| compound | symmetry | functional | average volume per atom [Å³ per atom] |
|---|---|---|---|
| Cd$_{4}$SnSiO$_{8}$ | P2/m | MACE-MPA-0 (machine-learned potential) | 12.3 |